DFT results

harmonic transition-state theory on rev-vdW-DF2 run on the reaction (EtCp)* + O* → cyclo[C(CHCH3)CHCHCHCH]* + OH* on Mo(110) (remark: this method missed its lab check on barriers) finished: log10 k_fwd (s⁻¹ per site, unit coverages) at 200 °C = 2.3, log10 k_fwd (s⁻¹ per site, unit coverages) at 300 °C = 4.1, log10 k_fwd (s⁻¹ per site, unit coverages) at 400 °C = 5.4, log10 of the reverse reaction rate per site in s⁻¹ at unit coverages and 300 °C = 8.1
harmonic transition-state theory on RPBE//rev-vdW-DF2 run on *AlHCl₂ → *AlHCl + *Cl over Ru(0001) (remark: the saddle is mainly another motion than the bond's breaking) finished: log10 of the forward rate coefficient in s⁻¹ at 200 °C = 11.2, log10 of the forward rate coefficient in s⁻¹ at 300 °C = 11.4, log10 of the forward rate coefficient in s⁻¹ at 400 °C = 11.5, log10 of the reverse reaction rate per site in s⁻¹ at unit coverages and 300 °C = 9.3, log10 of the reaction probability per gas-surface collision at 300 °C = 0.0
harmonic transition-state theory on r2SCAN+rVV10//rev-vdW-DF2 run on HCOO* → CO₂* + H* on Rh(111) already carrying 6.0 × 10¹⁴ CO/cm², surface cell area 1.01 nm² (remark: the same calculation in rev-vdW-DF2 missed its lab check on clean surfaces' barriers; the barrier may be too high, as the path starts above the reactants' lowest state; the slab's lower magnetic state isn't used) finished: log10 of the forward rate coefficient in s⁻¹ at 200 °C = 1.8, log10 of the forward rate coefficient in s⁻¹ at 300 °C = 4.0, log10 of the forward rate coefficient in s⁻¹ at 400 °C = 5.5, log10 of the reverse reaction rate per site in s⁻¹ at unit coverages and 300 °C = 2.0